DFT results

Experimentally, Ni2O3 (phase not stated) has a density of 4.83 g/cm³. We ran r²SCAN on Ni₂O₃ (R3̄c) and found that its density is 5.99 g cm⁻³ and its cohesive energy is 4.45 eV/atom.

When BaHgTe (P4/nmm) is calculated with PBE, the density is 6.60 g cm⁻³, the energy above the convex hull of competing phases is 75 meV per atom and the cohesive energy is 2.63 eV/atom.

We ran PBE on Ni₉Ga (Amm2) and found that its density is 8.91 g cm⁻³, its energy above the convex hull of competing phases is 33 meV per atom, its cohesive energy is 4.62 eV/atom and its DOS(EF) is 2.07 per eV per atom.

We ran r²SCAN on ThCo3B2 (P6/mmm) and found that its density is 10.54 g cm⁻³, its energy above the convex hull of competing phases is 37 meV per atom, its cohesive energy is 5.78 eV/atom and its DOS(EF) is 0.32 per eV per atom.